Ba4Nb2O9 [P63/m], neutral Ba vacancy defect (Vac_Ba) (site 3 of 3), 30-site supercell by GGA-PBEsol -> average outward displacement of the defect's nearest neighbors -0.066 Å, maximum host-atom displacement Δr_max 1.247 Å